DFT results

Sr5Ag2In (Fmmm, orthorhombic) | MS-PBEl | N(E) within ~0.4 eV of E_F: 0.765 states/eV per atom